Relaxed structures from a DFT study of La on Zr's site next to a vacancy of O in HfZrO4 (Pc)

They can include metastable forms and reference structures, such as a clean host or a free molecule. Learned potentials proposed many of the starting structures, and made any amorphous part.

A periodic cell (Hf24LaO95Zr23, charge -2, net moment 1 μB), relaxed in HSE06:
143
Lattice="-5.2731 -10.1022 5.0861 -5.25 5.0511 -10.1482 5.2808 -5.0511 -10.1641" pbc="T T T"
La 0.042 -1.403 -17.768
O -1.405 -4.887 -16.498
O -1.413 0.217 -16.431
O -0.768 -2.241 -15.698
Hf -2.437 -6.229 -15.228
Hf 0.222 -3.918 -15.249
Hf -2.438 -1.178 -15.209
O -3.811 -5.219 -13.96
O -1.179 -4.861 -13.962
O -3.837 -0.183 -13.975
O -1.175 0.18 -13.948
O -4.547 -7.887 -13.413
O -1.903 -7.205 -13.425
O -4.557 -2.871 -13.418
O 0.728 -2.893 -13.405
O -1.97 -2.128 -13.307
Zr -2.737 -8.876 -12.661
Zr -5.404 -6.223 -12.668
Zr -0.13 -6.221 -12.688
Zr -2.779 -3.858 -12.672
Zr 2.5 -3.871 -12.682
Zr -0.134 -1.202 -12.699
Zr -2.764 1.164 -12.726
O 3.868 -4.89 -11.453
O -1.352 -9.891 -11.409
O -4.042 -5.202 -11.404
O 1.232 -5.228 -11.412
O -1.396 -4.857 -11.415
O -3.996 -0.212 -11.44
O -1.38 0.195 -11.421
O -3.904 -10.167 -11.326
O -3.332 2.199 -11.003
O -3.355 -7.826 -10.876
O -5.966 -7.224 -10.861
O -0.713 -7.232 -10.879
O 1.94 -2.868 -10.865
O -5.968 -2.192 -10.878
O -0.683 -2.192 -10.862
O -3.332 -2.875 -10.837
Hf -2.432 -11.25 -10.153
Hf 0.189 -8.921 -10.163
Hf 2.822 -6.223 -10.159
Hf -2.42 -1.18 -10.172
Hf -4.988 1.174 -10.157
Hf -5.078 -8.912 -10.137
Hf -2.446 -6.195 -10.138
Hf -5.079 -3.855 -10.115
Hf 0.197 -3.874 -10.135
O 3.994 -4.794 -8.951
O -1.204 -9.923 -8.884
O 1.416 -5.26 -8.887
O -3.829 -5.225 -8.868
O -6.455 -4.871 -8.865
O -1.191 -4.864 -8.882
O -3.843 -0.25 -8.922
O -6.481 0.185 -8.928
O -1.192 0.157 -8.904
O -3.828 -10.29 -8.847
O 3.24 -7.308 -8.42
O -7.175 -7.238 -8.353
O -1.928 -12.291 -8.349
O 0.658 -7.955 -8.338
O -4.559 -7.921 -8.321
O -1.939 -7.226 -8.34
O -4.56 -2.866 -8.304
O 0.726 -2.875 -8.344
O -7.181 -2.177 -8.347
O -1.914 -2.186 -8.343
Zr -0.157 -11.299 -7.614
Zr -2.787 -8.919 -7.595
Zr 2.454 -8.942 -7.631
Zr -5.431 -6.234 -7.586
Zr -0.154 -6.241 -7.615
Zr -8.044 -3.857 -7.586
Zr 2.519 -3.898 -7.622
Zr -2.794 -3.848 -7.593
Zr -0.15 -1.179 -7.614
Zr -5.409 -1.107 -7.613
Zr -2.873 1.152 -7.633
O 1.223 -5.238 -6.357
O -1.411 -4.886 -6.352
O -4.037 -10.301 -6.32
O 1.206 -10.292 -6.34
O -1.414 -9.924 -6.332
O -9.325 -5.224 -6.322
O -4.052 -5.248 -6.327
O -6.693 -4.88 -6.316
O -3.955 -0.302 -6.285
O -1.362 0.174 -6.325
O -3.416 2.27 -5.873
O -0.724 -12.298 -5.802
O -3.351 -7.918 -5.789
O 1.895 -7.908 -5.815
O -5.979 -7.249 -5.765
O -0.726 -7.249 -5.799
O -3.313 -2.909 -5.751
O 1.92 -2.856 -5.797
O -8.624 -2.828 -5.814
O -5.981 -2.194 -5.785
O -0.716 -2.215 -5.823
Hf 0.175 -13.975 -5.056
Hf -2.45 -11.285 -5.055
Hf -5.09 -8.943 -5.068
Hf 0.181 -8.923 -5.076
Hf -2.457 -6.224 -5.078
Hf -5.092 -3.872 -5.067
Hf 0.189 -3.881 -5.098
Hf -2.417 -1.187 -5.067
Hf -7.736 -6.279 -5.019
O -3.83 -10.277 -3.799
O -1.196 -9.919 -3.805
O -3.819 -5.238 -3.8
O -8.984 -5.083 -3.847
O -6.413 -4.876 -3.784
O -1.197 -4.877 -3.835
O -3.809 -0.184 -3.788
O -1.181 0.164 -3.807
O -4.578 -7.934 -3.257
O -1.935 -7.238 -3.275
O -4.568 -2.862 -3.262
O 0.703 -2.873 -3.304
O -1.936 -12.255 -3.235
O -7.236 -7.188 -3.196
O -1.913 -2.188 -3.238
Zr -2.789 -8.918 -2.525
Zr -5.415 -6.241 -2.519
Zr -0.166 -6.226 -2.545
Zr -2.793 -3.872 -2.538
Zr -0.133 -1.193 -2.518
O -4.033 -10.296 -1.256
O -4.042 -5.239 -1.253
O -1.432 -4.899 -1.308
O -1.419 -9.904 -1.248
O -3.362 -7.909 -0.73
O -5.992 -7.235 -0.69
O -3.373 -2.854 -0.743
O -0.69 -2.186 -0.663
Hf -2.46 -11.281 0.005
Hf -5.097 -8.936 0
Hf -2.452 -6.221 -0.005
O -3.829 -10.278 1.277
O -3.86 -5.25 1.265
O -4.577 -7.925 1.815
